DFT results

- organosilicate glass (SiCOH) with CH2 as a quarter of its bridges (modelled as Si32C16O48H32), reaction Si-O + HCl → Si-Cl + H-O of one molecule with one Si-O bond, at one 1.62 Å bond picked as typical, with the attacked Si bonded to 3 O and 1 C, and the leaving O to 2 Si at an angle of 142° to the bond: r2SCAN+rVV10 (remark: the glass is a bond-switching model; the highest of 2 saddles; rough, as the saddle's unstable mode wasn't resolved; the attacked bond doesn't fully break; a higher saddle may lie on the way) zero-point correction to the transition-state energy (relative to the free gas and the empty glass) 0.13 eV
- O interstitial in amorphous In-Ga-Zn-O (In:Ga:Zn = 2:3:1), site where it relaxes to a peroxide ion in the 0 charge state, with one O coordinated to In at 2.10 and 2.13 Å and the other to Ga at 1.91 Å and In at 2.33 Å: DD-PBE0 (remark: a learned potential made the glass; not checked against measurements, and a related check on crystals missed; a single hole may be bound too weakly; one site in one model; a lower form of another sort isn't counted) effective correlation energy U -1.00 eV
- slab model of the orthorhombic Pca21 HfO2 (101) surface (free-standing, 8 cation layers), polar axis [001], clean surfaces, cell relaxed in plane, unrelaxed areas, surfaces named by the polarization before relaxation: r2SCAN+rVV10 (remark: not checked against measurements) energy of the crystal that it was cut from relative to the bulk monoclinic (P21/c) phase 44.8 meV per cation
- a single Ir adatom on Ir(111) with Bi in a quarter of its top layer: PBEsol (remark: not checked against measurements; the adatom is metastable, as it's lower once it enters or rearranges the surface; it may sink or react before it hops; the added element's arrangement is assumed) barrier for exchange with a surface atom 0.309 eV
- gaseous InMe2(dmae), name: (2-dimethylaminoethoxo)dimethylindium: r2SCAN-D4//ωB97X-D3(BJ) (remark: not checked against measurements; the ion is at best metastable; a dipole-bound anion wouldn't show in this basis) adiabatic electron affinity (the anion is rearranged) 0.01 eV
- reaction TiCpCl3(g) + 21/4 SiH3Cl(g) → TiSi2(s) + CpH(g) + 7/4 SiHCl3(g) + 3/2 SiCl2(g) + 13/2 H2(g): CCSD(T) with measured sublimation enthalpies and rev-vdW-DF2's formation energy of the solid reaction enthalpy at 298 K 2.02 eV
- La,Ce-codoped t-ZrO2 (P42/nmc) with 12.5% La and 6.25% Ce on the cation sublattice and 3.12% of O sites vacant for charge compensation, fully relaxed Zr26La4Ce2O62 supercell, one special quasi-random structure: HSE06 (remark: not checked against measurements; the tetragonal cell is distorted, and is tetragonal only on average) shortest edge of the pseudocubic cell 5.177 Å, middle edge of the pseudocubic cell 5.210 Å, longest edge of the pseudocubic cell 5.232 Å
- clean RuAl(110) slab, surface Ru atom (bonded to 6 Al and 4 Ru, and to Cl of the adsorbate; 0.1 Å above the adsorbate-free surface's top heavy atom; one of 4 alike) beside intact adsorbed Si2Cl6, areal coverage of 1.00 per square nanometer: PBEsol ΔSCF on r2SCAN+rVV10 geometries (remark: its lab check passed, but had no case like this; its calibration, in a metal, may not carry over; at best metastable, as a reacted form is lower) core-level Ru 3d5/2 binding energy (from the Fermi level, calibrated to one measured line) 278.72 eV
- amorphous In-Ga-Zn-O (In:Ga:Zn = 4:2:3), Zn atom (bonded to 4 O; 3.19 Å from the defect) at interstitial H (charge -1; as a hydroxyl; nearest metals Zn at 2.3 Å, Zn at 2.5 Å, Zn at 2.7 Å, In at 2.7 Å and In at 2.8 Å): r2SCAN (remark: not checked against measurements; a learned potential made the glass; it may ionize in a larger cell; metals trap two of the electrons, and in HSE06 such forms are almost never as stable as charge +1; without the cell's charged background, about 0.2 eV higher per unit of positive charge; with the core hole its sign may differ) initial-state Zn 1s binding-energy shift (relative to its element's mean in the defect-free film) -0.11 eV, initial-state Zn 1s binding-energy shift (relative to the same atom without the defect) 0.11 eV
- diffusive transport of nickel along the Σ3[1-10](111) symmetric tilt GB in aluminum (fcc): RPBE (remark: the same calculation in r2SCAN missed its lab check) activation energy including any defect formation (along [1-10]) 1.35 eV, activation energy including any defect formation (along [11-2]) 1.35 eV, activation energy in the easiest direction minus the bulk's -0.09 eV, activation energy in the easiest direction minus the bulk's, plus the segregation energy -0.08 eV
- amorphous Al2O3 film surface with an areal OH density of 7.2/nm², reaction O-H* + MoCl5 → O-MoCl4* + HCl at a full inhibitor layer of acetylacetone (enol) (bound by Hacac + OH* → C5H7O2* + H2O; 3.6 per nm²), 1.11 nm² of surface per supercell: r2SCAN+rVV10 (remark: not checked against measurements; a surface atom is drawn up, over an unknown barrier; one patch of a glass that a learned potential made; the slab has a lower form) reaction energy (from the separated reactants to the adsorbed products) -0.40 eV, reaction energy (from the separated reactants to the separated products) -0.13 eV
- gaseous SnMe3(OPh), name: trimethyl(phenoxo)tin: ωB97M-V//ωB97X-D3(BJ) Sn 5p share of the extra electron's orbital in the relaxed anion 41 %, Sn 5s share of the extra electron's orbital in the relaxed anion 20 %, C 2p share of the extra electron's orbital in the relaxed anion 17 %, O 2p share of the extra electron's orbital in the relaxed anion 10 %, H 1s share of the extra electron's orbital in the relaxed anion 5 %, root-mean-square radius of the extra electron's orbital in the relaxed anion 2.2 Å
- gaseous IrF(CO), name: carbonylfluoroiridium: B2GP-PLYP-D3(BJ)//ωB97X-D3(BJ) (remark: the singlet is spin-contaminated, so the true gap is probably about twice this) electronic energy of the singlet relative to the triplet 0.25 eV
- reaction TaCp(NH)(CO)2* → TaCp(NH)(CO)* + CO* on N-terminated ε-TaN(10-11): harmonic transition-state theory on RPBE//rev-vdW-DF2 log10 of the forward rate constant in s⁻¹ (200 °C) 8.8, log10 of the forward rate constant in s⁻¹ (300 °C) 9.4, log10 of the forward rate constant in s⁻¹ (400 °C) 9.9, log10 of the backward rate constant in s⁻¹ (300 °C, per site at unit coverages) 7.8
- clean strained Si(001)-(2×1), ε_∥ = +1.5%, reaction SiH2Cl2(g) → SiH2Cl* + Cl* (dissociative adsorption; the two halves go to the two atoms of one dimer) at whichever two nearby dimer atoms give the lowest path (bare Si and bare Si), slab model with a 2.44 nm² lateral cell: r2SCAN+rVV10 Si-Si distance at the transition state (a bond that the reaction forms) 3.08 Å, Cl-Si distance at the transition state (a bond that the reaction forms) 2.38 Å, Si-Cl distance at the transition state (a bond that the reaction breaks) 2.18 Å, lower bound on the transition state's imaginary frequency 116 cm-1
- bare W(110), reaction [S]* + Ru(tmm)(CO)3 → [S]Ru(tmm)(CO)2* + CO (Ru(tmm)(CO)3 = tricarbonyl(trimethylenemethane)ruthenium) at a full inhibitor layer of butanethiol (bound by BuSH → C4H9* + S* + ½ H2; 2.7 per nm²), 1.48 nm² cell, gas at 10 Pa: transition-state theory on optB88-vdW//r2SCAN+rVV10 (remark: not checked against measurements; from a constrained structure, not a true saddle; with estimated vibrations) log10 of the rate constant of the reaction from the adsorbed state in s⁻¹ (250 °C) 2.2
- zircon-type HfSiO4, oxygen monovacancy (VO), spin magnetic moments of 0 and 1 μB in charge states -2 and -3, respectively: r2SCAN (remark: the spin is unsure; a lower electronic state was found; this method missed its lab check) transition level above valence band (-2/-3) 5.74 eV, transition level below conduction band (-2/-3) 0.25 eV
- gas-phase reaction e + WF4Cl2 → WF4Cl + Cl⁺ + 2e: B2GP-PLYP-D3(BJ)//ωB97X-D3(BJ) (remark: not checked against measurements) thermochemical threshold energy at 0 K 15.89 eV
- shorted ferroelectric capacitor with P4mm KNbO3(001) meeting the terminal Ir plane of IrAl(001) at both interfaces, 17 cation planes thick, ending in KO, CsCl-type IrAl strained to fit the film, abrupt single-domain model, at the interface that the polarization points toward: r2SCAN+rVV10 (remark: not checked against measurements; the electrode is strained by up to 6.1%) areal density of contacts from the film's O to the electrode's Ir 6.3 per nm², shortest length of contacts from the film's O to the electrode's Ir 2.15 Å, mean length of contacts from the film's O to the electrode's Ir 2.15 Å, areal density of contacts from the film's K to the electrode's Ir 31.7 per nm², shortest length of contacts from the film's K to the electrode's Ir 2.67 Å, mean length of contacts from the film's K to the electrode's Ir 3.51 Å
- 2-atom Ti cluster on Ru(0001), with a full layer of H in fcc hollows, best structure found, including reacted configurations: RPBE (remark: the same calculation in r2SCAN+rVV10 missed its lab check; it reacts with the surface, and a lower structure may well be missing) binding energy per atom against isolated adatoms (positive if bound) 0.44 eV, energy per atom relative to the bulk metal -0.30 eV, binding energy per atom against free atoms (positive if bound) 5.12 eV
- ordered Sc0.125Al0.875N (Cm), tungsten dopant on an aluminum site (WAl), ordered compound, not a random alloy, Wyckoff site 2a, 4 × N at d_avg = 1.91 Å: HSE06 (remark: spin-orbit coupling matters here, and is left out; less sure for a partly filled d or f shell; the host's gap may be too narrow) transition level above valence band (0/-1) 4.51 eV, transition level below conduction band (0/-1) 0.87 eV, transition level above valence band (-1/-2) 4.86 eV, transition level below conduction band (-1/-2) 0.52 eV
- amorphous In-Ga-Zn-O (In:Ga:Zn = 2:1:2), In atom (neighbours O at 2.06, 2.08, 2.13, 2.20 and 2.28 Å; nearest metal Zn at 3.10 Å; 2.53 Å from the defect) at interstitial H (charge +1; as a hydroxyl; nearest metals In at 2.5 Å, Zn at 2.7 Å, In at 2.8 Å, Ga at 2.9 Å and In at 3.1 Å): r2SCAN (remark: not checked against measurements; a learned potential made the glass; without the cell's charged background, about 0.2 eV higher per unit of positive charge; with the core hole its sign may differ) initial-state In 1s binding-energy shift (relative to its element's mean in the defect-free film) 0.40 eV, initial-state In 1s binding-energy shift (relative to the same atom without the defect) 0.19 eV
- low-density non-crystalline InGaZnO4 (mass density 5.24 g/cm³), In atom (neighbours O at 2.03, 2.17, 2.25 and 2.33 Å; nearest metal In at 2.99 Å; 2.25 Å from the defect) with the most spin in its sphere at an O vacancy holding one H (charge 0; as H on metal; the missing O was bonded to 2 In and 2 Zn; nearest metals In at 1.8 Å, In at 2.2 Å, Zn at 2.3 Å, Zn at 2.5 Å and Ga at 4.0 Å): HSE06 on r2SCAN geometries (remark: a learned potential made the glass; this form is never the stable one in HSE06) net s spin on the atom (in its PAW sphere) 0.150 electrons, net p spin on the atom (in its PAW sphere) 0.062 electrons, net d spin on the atom (in its PAW sphere) 0.007 electrons
- amorphous In-Ga-Zn oxide (In:Ga:Zn = 2:1:3), O atom (bonded to 4 Zn; 3.08 Å from the defect) at an O vacancy (charge +2; the missing O was bonded to 2 In, 1 Ga and 1 Zn; nearest metals In at 2.4 Å, In at 2.5 Å, Zn at 2.6 Å, Ga at 2.8 Å and Zn at 2.9 Å): HSE06 on r2SCAN geometries (remark: such values missed their lab check; a learned potential made the glass) quadrupole coupling C_Q of ¹⁷O 2.44 MHz